Simulation summary

| crystal | symmetry | system | theory | remark | result |
|---|---|---|---|---|---|
| W3MoC4 (tungsten molybdenum carbide) | - | slab cut parallel to the (100) plane, thickness ≈ 7 Å, indexed as {11-20} in the underlying hexagonal cell, Nb substituted for the outermost Mo | DFT (LDA) | - | work function 4.30 eV |
| Cs3RbAu4O4 (cesium rubidium gold oxide) | Imm2, No. 44 | - | hybrid DFT (HSE06) | - | heat of formation -0.80 eV per atom |
| Sr4SbBr5 | C2/m, No. 12 | neutral missing Br atom (v_Br) (site 3 of 3), calculated in a cell of 30 atoms | r2SCAN+rVV10 | - | total spin moment per cell 1 Bohr magnetons; largest on-site spin moment 0.057 Bohr magnetons |
| famatinite-type Cu3AsSe4 | - | Cd on the Cu site (Cd_Cu) (site 1 of 2), with 16.7% cadmium | MVS | doubtful: the average over energy may be far from the value at the Fermi level itself, and can even change the other way | DOS within ~0.4 eV of E_F 0.296 states/eV per atom |
| In3GaAs3Sb | Pm | Hf substituting for In (next to 2 As and 2 Sb), 1 in 12 | SevenNet-l3i5 (machine-learned potential) | - | energy of substitution 0.22 eV |
| VAlO3 | P21/m | (100) surface, 19.6 Å film | hybrid DFT (HSE06) | not the ground state | calculated band gap 2.64 eV |
| Ti2V2AlN3 (titanium vanadium aluminum nitride) | P63/mmc, No. 194 | - | DFT-PBEsol | - | bulk modulus B_0 230 GPa |
| HfGe2Si3N8 | R-3m | neutral N interstitial, 28-atom cell, from the pure elements | MACE-MPA-0 (machine-learned potential) | - | E_form 2.09 eV |
| Nb2S (niobium sulfide) | C2/m, No. 12 | (100) slab, 20.4 Å slab | SG4 | - | DOS within ~0.2 eV of E_F 0.584 states/eV per atom |
| GaIn7P4As4 | Pmm2, No. 25 | neutral antisite In on the P sublattice (In_P) (next to 1 Ga and 3 In), relative to the pure elements, supercell of 32 atoms | r2SCAN+D3(BJ)-ATM | doubtful | E_form 2.38 eV |
| Zr2VMnGe2 (zirconium vanadium manganese germanide) | P-4m2, No. 115 | (001) slab, 7.1 Å slab | DFT (r2SCAN) | doubtful | DOS within ~0.2 eV of E_F 0.796 states/eV per atom; near-E_F spin polarization -25.38 %; largest on-site spin moment 2.956 Bohr magnetons |
| Sc2Zr2O7 | C2/m | (010) surface, 8.9 Å film | optB88-vdW | - | calculated band gap 3.84 eV |
| Sc4ZrAg3 | P4/mmm | - | DFT (r2SCAN) | - | unit-cell parameter a 3.317 Å; lattice constant c 15.21 Å |
| Cs3Rb2I5 (cesium rubidium iodide) | C2/m, No. 12 | (100) slab, 15.3 Å slab | mBEEF | - | electron affinity (EA) 1.81 eV |
| Ag5BiTe6 | C2/m | (010) surface, 6.2 Å film | DFT-PBEsol | - | specific surface energy 0.54 J/m2 |
| Rb3IrO4 | I4/mmm | Cl substituting for O, 25% Cl | TM | - | calculated largest spacing between adjacent energy levels near the Fermi level 1.326 eV; calculated HOMO-LUMO gap 0.893 eV |
| Ta-Pt compound Ta5Pt | C2/m, No. 12 | (100) slab, 4.8 Å slab | r2SCAN+SOC | - | calculated band gap 0.00 eV |
| Co-Ni-Cu compound Co5Ni4Cu3 | Cm, No. 8 | - | DFT-PBEsol | - | mean atomic volume 10.6 Å³/atom |
| Y-Pd-Ag compound Y3PdAg2 | P4/mmm, No. 123 | - | vdW-DF3-opt2 | doubtful: it includes the strain energy of another functional's geometry | heat of formation -0.55 eV per atom |
| Ti-Al compound TiAl2 | Pmmn, No. 59 | (010) slab, 5.6 Å slab | SG4 | - | work function 3.93 eV |
| La-Y-Bi compound LaYBi | I4/mmm, No. 139 | Zr on the La site (Zr_La), 1 in every 10 substituted | DFT-PBEsol | - | DOS within ~0.4 eV of E_F 0.958 states/eV per atom |
| Sn2ZrS5Se | Cm, No. 8 | - | rVV10 | - | calculated min. direct gap 0.337 eV |
| Ti2InN (titanium indium nitride) | P63/mmc, No. 194 | (10-10) slab, 7.9 Å slab | r2SCAN+SOC | - | work function 3.72 eV |
| MoRuIrO6 | P3m1 | neutral H interstitial, 36-atom cell | DFT (LDA) | - | DOS within ~0.4 eV of E_F 0.367 states/eV per atom; near-E_F spin polarization -4.24 %; total spin moment per cell 7.392 Bohr magnetons; largest on-site spin moment 1.495 Bohr magnetons |